Crystal; Symmetry; Method; Result
Hf₃NbMn₄; Pmmm; DFT-r2SCAN; "shortest Nb–Mn bond length 2.62 angstrom; shortest Hf–Mn bond length 2.68 angstrom"
Ni₂IrPd; Pmmm; DFT-r2SCAN; "magnitude of e²qQ/h at the Pd site 23.3 MHz; highest-frequency Pd NQR line 6.90 MHz"